Computed values

MnNi6Sn in P4/mmm by MS1 -> magnetic moment per atom 0.8 Bohr magnetons per atom